Calculated properties

DFT-r2SCAN gives Zr3VFe8 (R3m) a largest local moment of 2.51 Bohr magnetons, a saturation magnetisation μ_0M_s of 0.89 T, a modulus of the electron spin polarization P(EF) of 25 % and a FM stabilisation energy against the most favourable competing order of -50 meV per magnetic atom.

DFT-r2SCAN gives the (111) surface of L21 AgAuZn2 a workfunction of 4.22 eV.

r2SCAN+rVV10 gives the (211) surface of AgCuZnSnTe4 (I-4) a surface energy γ of 0.47 J/m².

the Boltzmann equation for a metal (on r2SCAN's electron-phonon coupling, with PBEsol's spin-orbit correction) predicts that TlCu4S3 (#123) has an electron MFP at 300 K (r²SCAN, incl. SOC correction if any) of 2.9 nm, a phonon-limited electrical resistivity at 300 K (r2SCAN, including any spin-orbit correction) of 101.25 micro-ohm cm, a r2SCAN resistivity of a square wire of width 8 nm at 300 K, including any spin-orbit correction of 101.2 micro-ohm cm, a Drude scattering time τ at 300 K of 10.0 fs, a ρ_max/ρ_min over directions (r2SCAN, SOC-corrected where applicable) of 5.02 and a phonon-limited resistivity at 300 K along the most conductive direction (r2SCAN, with any spin-orbit correction) of 74.23 micro-ohm cm.